With LDA, we obtain for Pb4SSe3 (space group P4/mmm, tetragonal) a formation energy of -0.54 eV per atom.